Task: estimate the HSE result for Al_i in wurtzite aluminum nitride (charge +2, spin 1/2, about C3v symmetry, nucleus: N with 4 Al at 1.88 to 1.90 Å, 2.71 Å from the atom with the most spin, mean of 3 alike) (remark: this charge is never the stable one).
Answer: isotropic ¹⁴N hyperfine coupling a 31.5 MHz, axial ¹⁴N hyperfine coupling b (A∥ = a + 2b) 3.74 MHz, net spin on the atom (in its Voronoi cell) 0.085 electrons, net s spin on the atom (in its PAW sphere) 0.011 electrons and net p spin on the atom (in its PAW sphere) 0.047 electrons

Task: estimate the DD-PBE0 on HSE06 geometries result for B on Si's site next to interstitial H in Si2N2O [Cmc21] (charge -1, spin 1/2, about C1 symmetry, nucleus: N with 3 Si at 1.72 Å, 2.63 Å from the atom with the most spin) (remark: this charge is never the stable one).
Answer: isotropic ¹⁴N hyperfine coupling a 4.67 MHz, axial ¹⁴N hyperfine coupling b (A∥ = a + 2b) 1.57 MHz, quadrupole coupling eQVzz/h of ¹⁴N -2.29 MHz and net spin on the atom (in its Voronoi cell) 0.025 electrons

Q: What does r²SCAN on HSE06 geometries give for interstitial H in h-BN [P63/mmc] (at the measured lattice, charge 0, spin 1/2, about C3v symmetry, nucleus: N with 3 B at 1.45 Å, 3.26 Å from the atom with the most spin, mean of 3 alike) (remark: this charge is never the stable one; in a test radical the isotropic part was over 25% off the all-electron value)?
A: The isotropic ¹⁴N hyperfine coupling a is 0.74 MHz and the axial ¹⁴N hyperfine coupling b (A∥ = a + 2b) is 0.66 MHz.

Q: What does HSE give for the Ge_Si–O_i complex in beta-silicon nitride (charge -1, spin 1/2, about C1 symmetry, nucleus: N with 3 Si at 1.74 to 1.75 Å, 2.54 Å from the atom with the most spin) (remark: this charge is never the stable one)?
A: The isotropic ¹⁴N hyperfine coupling a is 5.23 MHz, the axial ¹⁴N hyperfine coupling b (A∥ = a + 2b) is 3.20 MHz, the quadrupole coupling eQVzz/h of ¹⁴N is -2.40 MHz, the field-gradient asymmetry η is 0.11, the net spin on the atom (in its Voronoi cell) is 0.052 electrons and the net s spin on the atom (in its PAW sphere) is 0.002 electrons.

Task: estimate the PBEsol on HSE06 geometries result for the Al_Ga–V_Ga complex in wurtzite gallium nitride (charge 0, spin 3/2, about Cs symmetry, nucleus: N with 3 Ga at 1.92 to 1.93 Å, with the most spin, mean of 2 alike).
Answer: isotropic ¹⁴N hyperfine coupling a 8.38 MHz, axial ¹⁴N hyperfine coupling b (A∥ = a + 2b) 8.92 MHz, quadrupole coupling eQVzz/h of ¹⁴N 2.16 MHz and net spin on the atom (in its Voronoi cell) 0.600 electrons

Q: What does DD-PBE0 on HSE06 geometries give for the N_As–V_Ga complex in zinc-blende gallium arsenide [F-43m, #216] (charge -1, spin 1, about Cs symmetry, nucleus: N with 3 Ga at 1.92 Å, part of the defect, 4.34 Å from the atom with the most spin)?
A: The isotropic ¹⁴N hyperfine coupling a is 0.31 MHz, the axial ¹⁴N hyperfine coupling b (A∥ = a + 2b) is 0.59 MHz, the quadrupole coupling eQVzz/h of ¹⁴N is -3.28 MHz and the net spin on the atom (in its Voronoi cell) is 0.028 electrons.

Task: estimate the HSE result for interstitial N in β-Ga2O3 [C2/m] (charge +1, spin 1, about Cs symmetry, nucleus: N with 1 O at 1.22 Å and 2 Ga at 2.04 to 2.05 Å, part of the defect and with the most spin).
Answer: isotropic ¹⁴N hyperfine coupling a 16.3 MHz, axial ¹⁴N hyperfine coupling b (A∥ = a + 2b) -15.6 MHz, quadrupole coupling eQVzz/h of ¹⁴N 1.70 MHz, field-gradient asymmetry η 0.65, net spin on the atom (in its Voronoi cell) 1.072 electrons and net s spin on the atom (in its PAW sphere) 0.024 electrons

Task: estimate the HSE result for the Ga_Si–N_O complex in quartz (silica) [P3221, #154] (charge +1, spin 1/2, about C1 symmetry, nucleus: N with 1 O at 1.33 Å, 1 Si at 1.82 Å and 1 Ga at 1.95 Å, part of the defect and with the most spin).
Answer: isotropic ¹⁴N hyperfine coupling a 38.8 MHz, axial ¹⁴N hyperfine coupling b (A∥ = a + 2b) 35.6 MHz, quadrupole coupling eQVzz/h of ¹⁴N 4.88 MHz, field-gradient asymmetry η 0.89, net spin on the atom (in its Voronoi cell) 0.671 electrons and net s spin on the atom (in its PAW sphere) 0.022 electrons

Task: estimate the PBEsol on HSE06 geometries result for the Al_Hf–N_O complex in monoclinic hafnium oxide [P21/c, #14] (charge -1, spin 1/2, on the O site with 3 Hf at a mean 2.08 Å, about C1 symmetry, nucleus: N with 1 Al at 1.99 Å and 2 Hf at 2.17 to 2.20 Å, part of the defect and with the most spin) (remark: this charge is never the stable one).
Answer: isotropic ¹⁴N hyperfine coupling a 16.4 MHz, axial ¹⁴N hyperfine coupling b (A∥ = a + 2b) 34.5 MHz, quadrupole coupling eQVzz/h of ¹⁴N 5.87 MHz and net spin on the atom (in its Voronoi cell) 0.810 electrons